Compound  Symmetry  System  Functional  Remark  Result
4H-SiC  -  Si–O defect pair (Si_C–O_i), 4H polytype, charge 0, C1 symmetry, atom: the defect's Si, with 1 O and 3 Si as neighbours  r2SCAN  the structure changed as it relaxed  single-atom (Einstein) wavenumber (stiffest axis, with all other atoms held) 658 cm-1; single-atom (Einstein) wavenumber (middle axis, with all other atoms held) 539 cm-1; single-atom (Einstein) wavenumber (softest axis, with all other atoms held) 488 cm-1
Si  -  As–Si defect pair (As_Si–Si_i), charge +1, C1 but nearly Cs symmetry, atom: the defect's Si, with 6 Si and 1 As as neighbours  HSE06 at r²SCAN's lattice  the structure may be metastable in r2SCAN; further local modes may be missing  single-atom (Einstein) wavenumber (stiffest axis, with all other atoms held, 64-site cell, one k-point) 364 cm-1
quartz (SiO2)  No. 154  C–H defect pair (C_O–H_i), charge +1, C1 symmetry, atom: the defect's C, with 1 H and 2 Si as neighbours  r2SCAN  -  single-atom (Einstein) wavenumber (stiffest axis, with all other atoms held) 984 cm-1; single-atom (Einstein) wavenumber (middle axis, with all other atoms held) 859 cm-1; single-atom (Einstein) wavenumber (softest axis, with all other atoms held) 502 cm-1